Calculated properties

formula	space group	system	method	result
cristobalite-like GeSe2	No. 122	Li in an interstitial position	r2SCAN+rVV10	Bader charge of the Li atom in charge state +1 0.88 e
InAl3P4	P-43m	Li on Al's site, an ordered alloy	r2SCAN	Bader charge of the Li atom in charge state +4 0.87 e; Bader charge of the Li atom in charge state 0 0.86 e; Bader charge of the Li atom in charge state -2 0.85 e